{"formula": "amorphous In-Ga oxide (In:Ga = 2:1)", "case": "O atom (bonded to 2 In and 1 Ga; 3.27 Å from the defect) (the higher in shift of 2 such) at an O vacancy holding one H (charge -1; as H on metal; the missing O was bonded to 1 In and 2 Ga; nearest metals In at 1.7 Å, Ga at 1.9 Å, Ga at 2.4 Å, In at 3.2 Å and Ga at 3.4 Å)", "xc": "r²SCAN", "remark": "not checked against measurements; a learned potential made the glass; it may ionize in a larger cell; metals trap two of the electrons, and in HSE06 such forms are almost never as stable as charge +1; without the cell's charged background, about 0.2 eV higher per unit of positive charge; with the core hole its sign may differ", "initial-state O 1s binding-energy shift (relative to its element's mean in the defect-free film) [eV]": -0.10, "initial-state O 1s binding-energy shift (relative to the same atom without the defect) [eV]": -0.28}
{"formula": "(CH3)2NNH2* → CH3N(CH2)NH2* + H* on Mo(110) precovered with 1.7 C6H6/nm²", "case": "lateral cell area: 1.75 nm²", "xc": "rev-vdW-DF2", "C-H distance in the transition state (breaking bond) [Å]": 1.41, "magnitude of the transition state's imaginary frequency (rigid slab) [cm-1]": 1064, "net Bader charge on the adsorbate in the transition state [e]": -0.34, "zero-point correction to the forward barrier [eV]": -0.16}
{"formula": "diffusion of the pair of substitutional S and a vacancy on Si sites along the coincidence interface of C54 TiSi2(001) with N-terminated wurtzite AlN(000-1)", "case": "matched at 4:9 surface cells, rotated by 0.1°, AlN strained by 2.5% and 1.9%, with a the shortest axis and c the longest", "xc": "r²SCAN", "remark": "this method missed its lab check; an idealized interface", "migration barrier (along [110]) [eV]": 2.15, "migration barrier (in the plane, perpendicular to [110]) [eV]": 2.15, "migration barrier in the easiest direction minus the bulk's [eV]": 1.26, "migration barrier in the easiest direction minus the bulk's, plus the segregation energy [eV]": -0.83}
{"formula": "amorphous multicomponent oxide with In, Ga and Zn cations in a mole ratio of 1:4:1", "case": "Zn atom (bonded to 4 O; 2.87 Å from the defect) at interstitial H (charge +1; as a hydroxyl; nearest metals Ga at 2.4 Å, Ga at 2.4 Å, Ga at 2.8 Å, Zn at 2.9 Å and Ga at 3.0 Å)", "xc": "HSE06 on r2SCAN geometries", "remark": "such values missed their lab check; a learned potential made the glass", "quadrupole coupling C_Q of ⁶⁷Zn [MHz]": 25.9}
{"formula": "HfO4Zr", "sg": "Pc", "case": "nearest-neighbor W_{Hf}–H_{i} pair, total magnetic moment 1 μB for q = +2 and 2 μB for q = +1, metastable configuration at q = +2", "xc": "HISS", "remark": "the pair isn't bound at some charges; this method missed its lab check", "transition level above valence band (+2/+1) [eV]": 3.47, "transition level below conduction band (+2/+1) [eV]": 3.03}
{"formula": "HfO2(-111) (monoclinic, clean surface)", "case": "F atom (in F3S; bonded to S) of reacted SF4 (split into F3S (on Hf and O) and F (on Hf)), 0.76 nm⁻² coverage", "xc": "r2SCAN on r2SCAN+rVV10 geometries", "remark": "other products may be lower", "Bader charge of F (ground state) [e]": -0.66, "Bader charge of F (with the core hole, counting its charge) [e]": 0.04, "adsorbate's gain of Bader electrons with the core hole (which overstates the charge transfer)": 0.38}
{"formula": "β-Ga2O3", "sg": "C2/m", "case": "Re_{Ga} defect, Ga site with 6 O ligands, mean bond length 2.00 Å, net spin moment 2 μB when the charge is +2 and 3 μB when it is +1", "xc": "DD-r2SCAN", "remark": "the carrier changes its orbital on the way; such barriers missed their lab check, and real ones can be far lower", "classical capture barrier from the configuration-coordinate curves (electron capture at charge +2) [eV]": 1.14, "Marcus capture barrier (electron capture at charge +2) [eV]": 1.19}
{"formula": "short-circuited TiN(111)/AlN(0001)/TiN(111) capacitor with a wurtzite film and Ti-terminated electrodes", "case": "8 cation planes thick, rock-salt TiN strained to fit the film, abrupt single-domain model, with 1 N added for each outermost cation at its top interface, polarized toward the top interface", "xc": "LDA on r2SCAN+rVV10 geometries", "remark": "not checked against measurements", "out-of-plane electric field in the film (negative if it opposes the polarization) [MV/cm]": 4.9}
{"formula": "(101)-oriented alpha-cristobalite SiO2 with 4.9 Q3 Si-OH surface sites per nm²", "case": "band of the bend of OH bonded to In (mixed with the torsion of OH bonded to Si; the lower in wavenumber of 2 such; one mode per cell) at the reacting site after the step In-O-H* + HfCl4 → In-O-HfCl3* + HCl (earlier: InMe3 binds at O-H and loses Me as CH4, then H2O replaces the grafted group's Me with OH, releasing CH4 (twice)), A_cell = 1.6 nm²", "xc": "r2SCAN+rVV10", "remark": "such values missed their lab check in r2SCAN+rVV10; the product may have lower forms", "harmonic wavenumber [cm-1]": 763, "harmonic wavenumber with D in place of H [cm-1]": 559}
{"formula": "unsupported ultrathin film of rutile-phase TiO2 (P42/mnm) consisting of 6 cation planes parallel to (110)", "case": "2×1 cell, bare, 1 Zn on Ti sites and 1 O vacancy per 38 Å² cell, dopants in the outermost cation layer", "xc": "one-shot HSE06 on r2SCAN+rVV10 orbitals and geometries", "remark": "not checked against measurements", "solution energy (taking up wurtzite ZnO and giving off rutile TiO2) [eV per Zn]": 1.321}
{"formula": "adsorbate-free Ir(111) surface", "case": "ordered monolayer of the alcohol C10H5F17O (R-OH → RO* + ½ H2, R = 1H,1H,2H,2H-perfluorodecyl), grafting density 2.24 molecules/nm², 1 per simulation cell", "xc": "optB88-vdW on rev-vdW-DF2 geometries", "remark": "not checked against measurements; a thicker slab probably binds a little more strongly", "reaction energy per molecule (from the uncoated surface and the gas, negative if favourable) [eV]": -1.04}
{"formula": "monoclinic ZrO2", "sg": "P21/c", "case": "Ru on Zr's site, charge -3, spin 1/2, about C1 symmetry, nucleus: O with 1 Ru at 2.06 Å and 3 Zr at 2.10 to 2.22 Å, 2.06 Å from the atom with the most spin", "xc": "PBEsol on HSE06 geometries", "remark": "this charge is never the stable one", "isotropic ¹⁷O hyperfine coupling a [MHz]": -7.39, "axial ¹⁷O hyperfine coupling b (A∥ = a + 2b) [MHz]": -7.63, "quadrupole coupling eQVzz/h of ¹⁷O [MHz]": -2.77, "net spin on the atom (in its Voronoi cell) [electrons]": 0.049}
{"formula": "the gas-phase dissociation IrCp(CO)(thf) → IrCp(thf) + CO", "case": "thf: tetrahydrofuran", "xc": "r2SCAN-D4//ωB97X-D3(BJ)", "remark": "not checked against measurements; a ground state's spin is unsure", "bond dissociation energy at 0 K [eV]": 3.14}
{"formula": "interstitial H in amorphous Sn-Zn oxide (Sn:Zn = 2:1)", "case": "charge -1, with H bonded to Zn at 1.73 Å, Sn at 1.85 Å, and 2.28 Å from the nearest O", "xc": "r²SCAN", "remark": "a learned potential made the glass; this method's wavenumbers just missed their lab check", "highest harmonic wavenumber of H [cm-1]": 1466, "Bader charge of H [e]": -0.42}
{"formula": "an S vacancy with added H near the interface of h-BN on monolayer MoS2", "case": "1.5 Å into the monolayer MoS2 from interface 1", "xc": "HISS", "remark": "one site in one model; the defect moves or rebonds away from this site; includes a wider rearrangement of the stack; not checked against measurements", "binding energy (positive if bound) relative to a free H atom (charge +1 before and after) [eV]": 3.41, "binding energy (positive if bound) relative to a free H atom (charge 0 before and after) [eV]": 2.87, "binding energy (positive if bound) relative to a free H atom (Fermi level at the VBM of monolayer MoS2) [eV]": 3.41, "binding energy (positive if bound) relative to a free H atom (Fermi level at mid-gap of monolayer MoS2) [eV]": 2.87}
{"formula": "Si vacancy with added 2 H near the interface of nitrided SiO2 on 4H-SiC(11-20)", "case": "site 2.2 Å into 4H-SiC from slab interface 1", "xc": "HSE06", "remark": "one site in one model; this method missed its lab check", "isotropic C-13 hyperfine coupling of the atom with the most spin (charge state -1) [MHz]": 100.9}
{"formula": "anatase O2Ti", "sg": "I4_1/amd", "case": "nearest-neighbor N_{O}–Y_{Ti} pair, charge -1, spin 1/2, about C2v symmetry, nucleus: N with 2 Ti at 1.97 Å and 1 Y at 2.34 Å, part of the defect and with the most spin", "xc": "HSE06", "remark": "this charge is never the stable one", "isotropic ¹⁴N hyperfine coupling a [MHz]": 19.3, "axial ¹⁴N hyperfine coupling b (A∥ = a + 2b) [MHz]": 36.4, "quadrupole coupling eQVzz/h of ¹⁴N [MHz]": 5.73, "field-gradient asymmetry η": 0.09, "net spin on the atom (in its Voronoi cell) [electrons]": 0.863, "net s spin on the atom (in its PAW sphere) [electrons]": 0.018}
{"formula": "CH3C5H5* → CH3C5H4* + H* on Rh(100)", "case": "MeCpH: 1-methylcyclopentadiene", "xc": "rev-vdW-DF2", "remark": "this method missed its lab check", "activation barrier from the adsorbed reactant [eV]": 0.18, "energy of the transition state relative to the gas-phase reactant [eV]": -2.48}
{"formula": "the reaction Ru(Me-amd)2(CO)2* + O* → Ru(CH3NC(CH3)NCH2)(Me-amd)(CO)2* + OH* on Ru(0001)", "case": "Me-amd: N,N'-dimethylacetamidinate", "xc": "RPBE//rev-vdW-DF2", "remark": "this method puts whole depositions too far uphill", "reaction energy (each species adsorbed separately) [eV]": 0.25}
{"formula": "the gas-phase reaction Sc(SiH3)Cl2 → ScCl2 + SiH3", "xc": "a collision-limit estimate on ωB97M-V//PBE0-D3(BJ)", "remark": "not checked against measurements", "log10 of an upper bound on the high-pressure rate constant in s⁻¹ (400 °C)": 0.0}
{"formula": "aqueous-phase conversion of [Rh(H2O)6]³⁺ to [Rh(C2O4)(H2O)4]⁺ by uptake of C2O4²⁻ and loss of 2 H2O", "case": "ligand, in any protonation state: oxalate", "xc": "ωB97M-V/SMD//B3LYP-D4 with 12 explicit outer waters", "remark": "this method missed its lab check; the method's mean absolute error on like measurements is 2.5 log units", "log10 of the binding constant at 25 °C": 14.8, "standard Gibbs energy of reaction at 25 °C [kJ/mol]": -84.3}
{"formula": "cubic Y2O3", "sg": "Ia-3", "case": "Si on Y's site, on the Y site with 6 O neighbours at a mean 2.28 Å, net spin 1 μB at charge 0 and 0 μB at charge -1, in a metastable form at charge -1", "xc": "HISS", "remark": "one charge is never the lowest (negative U); a lower electronic state was found; the host also self-traps holes; such values missed their lab check", "vertical emission energy if radiative (hole capture at charge -1) [eV]": 5.35}
{"formula": "perovskite BaZrO3 with 2 N for O and 1 O vacancy in 8 formula units", "case": "lowest arrangement found, stress-free, space group Pm", "xc": "r2SCAN+rVV10", "remark": "not checked against measurements", "effective coordination number of Zr": 5.7, "largest displacement of Zr from its ideal site [Å]": 0.15, "largest displacement of O from its ideal site [Å]": 0.32, "largest displacement of N from its ideal site [Å]": 0.24}
{"formula": "(001)Si/SiO2 structure (model no. 3)", "case": "Si atom (bonded to 4 Si at 2.43 to 2.51 Å; 1.8 Å from the defect's centre; 3.4 Å into the Si from the interface) at a Si vacancy with added H (charge 0; spin moment 1 μB; 3.0 Å into the Si from the interface) in a stack", "xc": "PBEsol ΔSCF on HSE06 geometries", "remark": "atoms' shifts narrowly missed their lab check; one small model of the interface; atoms move off their sites; the frozen core made Si's shifts 12% too large in test molecules", "initial-state part of the Si 2p shift (relative to the same atom without the defect) [eV]": 0.57, "final-state (screening) part of the Si 2p shift (relative to the same atom without the defect) [eV]": -0.27}
{"formula": "RuSi", "sg": "Pm-3m", "case": "Ga dissolved, Δμi ≤ 0 and vacancy E_f ≥ 0 as the only bounds on the rich limits, no limits from other compounds", "xc": "PBEsol on r2SCAN geometries", "remark": "not checked against measurements; this route is in doubt", "equilibrium activation energy of diffusion as an interstitial, from its most stable site (Ru-rich) [eV]": 8.36, "equilibrium activation energy of diffusion as an interstitial, from its most stable site (Si-rich) [eV]": 7.44}
{"formula": "Ti-doped antipolar orthorhombic Pbca HfO2 with 12.5% of the cation sites occupied by Ti", "case": "Hf28Ti4O64 SQS supercell, one configuration, matched to the polar phase's (111) plane at 0% biaxial strain, own lowest-energy orientation", "xc": "PBEsol", "remark": "not checked against measurements", "energy relative to the polar Pca21 film [meV per formula unit]": -11.8}
{"formula": "atomic H adsorbed on Al/Ir-terminated IrAl(110) precovered with 11.7 H per nm²", "case": "1.02 nm² cell", "xc": "rev-vdW-DF2", "net Bader charge on the adsorbate [e]": -0.21, "work function change on adsorption [eV]": -0.17, "highest harmonic wavenumber of the adsorbate [cm-1]": 1979}
{"formula": "excess Sn atom in non-crystalline Ta3N5", "case": "εF = Eg/2, referenced to the VBM", "xc": "r²SCAN", "remark": "not checked against measurements; a learned potential made the glass", "most stable charge state [e]": 4}
{"formula": "ZnO(0001) (wurtzite, hydroxylated, 5.6 bridging OH/nm²)", "case": "N atom (in H8NSi3; bonded to 3 Si, and to Zn of the surface) of reacted trisilylamine (split into H8NSi3 (on O and Zn) and H (on Zn)), 0.92 nm⁻² coverage", "xc": "HSE06 ΔSCF on r2SCAN+rVV10 geometries", "remark": "its lab check passed, but had no case like this; the slab has an unscreened polarization field; the slab's own field lowers the top's lines by roughly 0.2 eV against the substrate's; other products may be lower", "core-level N 1s binding energy (from the vacuum level of the adsorbate-free surface, calibrated to one measured line) [eV]": 401.21}
{"formula": "the aqueous cleavage of the Ge-Ge bond of GeH2(GeH3)-GeH3 (a cluster model of germanium) by water", "case": "6 further explicit waters, in pure water, direct path with no adduct", "xc": "PBE0-D3(BJ)/SMD//B3LYP-D4", "remark": "this method missed its lab check", "Gibbs energy of the reactant complex relative to the separated reactants (25 °C) [kJ/mol]": 16.6, "Gibbs energy of the intermediate relative to the separated reactants (with the bond broken and a new group on the center, 25 °C) [kJ/mol]": 153.7, "Gibbs energy of the product complex relative to the separated reactants (25 °C) [kJ/mol]": 46.9}
{"formula": "bare AlN(10-10)", "case": "reaction TiCl4 → TiCl3* + Cl* (dissociative adsorption), 0.93 nm² cell", "xc": "rev-vdW-DF2//r2SCAN+rVV10", "remark": "r2SCAN+rVV10 missed its lab check on barriers; other bonds change too; the saddle covers only part of the step", "activation barrier (from the start of the path) [eV]": 1.23, "transition-state energy (relative to the separated reactants) [eV]": -3.10, "reverse barrier [eV]": 0.63}
{"formula": "MoN", "sg": "Pnma", "case": "vacancy-mediated calcium diffusion, on the Mo site, paired with a V_Mo, axes b < c < a, rich limits from the pure elements or spontaneous vacancy formation, competing phases ignored", "xc": "RPBE on r2SCAN geometries", "remark": "the same calculation in r2SCAN missed its lab check; the perfect host can distort, which makes this less sure; a structure wasn't relaxed in its final electronic state; diffusion in real samples may be far faster", "activation energy of diffusion with equilibrium vacancies (Mo-rich) [eV]": 2.95, "activation energy of diffusion with equilibrium vacancies (N-rich) [eV]": 2.51}